According to PBEsol+DMFT, 1T-titanium diselenide has a largest lasting magnetic moment of any d shell in the paramagnetic regime of 0.053 μ_B, a largest instantaneous d-electron local moment of 1.470 μ_B and a m*/m<sub>band</sub> of 1.091. At the PBEsol+DMFT level, 3R-molybdenum disulphide (space group R3m) (under an applied pressure of 2 GPa) shows a largest lasting magnetic moment of any d shell in the paramagnetic regime of 0.000 μ_B and a largest instantaneous d-electron local moment of 1.725 μ_B. At the PBEsol+DMFT level, Nb2RuCu (space group P4/mmm) shows a largest lasting magnetic moment of any d shell in the paramagnetic regime of 0.108 μ_B, a largest instantaneous d-electron local moment of 1.734 μ_B and a m*/m<sub>band</sub> of 1.128. According to PBEsol+DMFT, Ni<sub>5</sub>SbTe<sub>2</sub> (space group I4/mmm) (under an applied pressure of 4 GPa) has a largest lasting magnetic moment of any d shell in the paramagnetic regime of 0.085 μ_B, a largest instantaneous d-electron local moment of 0.974 μ_B and a m*/m<sub>band</sub> of 1.353. At the PBEsol+DMFT level, CaPtFeSi<sub>2</sub> (space group I-4m2) shows a largest lasting magnetic moment of any d shell in the paramagnetic regime of 0.329 μ_B, a largest instantaneous d-electron local moment of 1.732 μ_B and a m*/m<sub>band</sub> of 1.308. At the PBEsol+DMFT level, LaRu2SiGeN (space group I4mm) shows a largest lasting magnetic moment of any d shell in the paramagnetic regime of 0.081 μ_B, a largest instantaneous d-electron local moment of 1.441 μ_B and a m*/m<sub>band</sub> of 1.132. According to PBEsol+DMFT, V<sub>4</sub>AuC<sub>2</sub>S (space group P-6m2) has a largest lasting magnetic moment of any d shell in the paramagnetic regime of 0.197 μ_B, a largest instantaneous d-electron local moment of 1.808 μ_B and a m*/m<sub>band</sub> of 1.218. According to PBEsol+DMFT, Mg<sub>3</sub>NiO<sub>4</sub> (space group Pm-3m) (-1.5% uniaxial deformation along [110]) has a largest lasting magnetic moment of any d shell in the paramagnetic regime of 1.872 μ_B and a largest instantaneous d-electron local moment of 1.904 μ_B. At the PBEsol+DMFT level, L12 FePd<sub>3</sub> (under an applied pressure of 5 GPa) shows a largest lasting magnetic moment of any d shell in the paramagnetic regime of 2.985 μ_B and a largest instantaneous d-electron local moment of 3.095 μ_B. At the PBEsol+DMFT level, YRu<sub>2</sub>Si<sub>2</sub> (space group Fmmm) shows a largest lasting magnetic moment of any d shell in the paramagnetic regime of 0.064 μ_B, a largest instantaneous d-electron local moment of 1.422 μ_B and a m*/m<sub>band</sub> of 1.074. According to PBEsol+DMFT, Rh<sub>3</sub>PtAl<sub>4</sub> (space group Pmmm) (under an applied pressure of 3 GPa) has a largest lasting magnetic moment of any d shell in the paramagnetic regime of 0.041 μ_B, a largest instantaneous d-electron local moment of 1.112 μ_B and a m*/m<sub>band</sub> of 1.052. According to PBEsol+DMFT, WNi (space group P4/mmm) has a largest lasting magnetic moment of any d shell in the paramagnetic regime of 0.079 μ_B, a largest instantaneous d-electron local moment of 1.048 μ_B and a m*/m<sub>band</sub> of 1.187.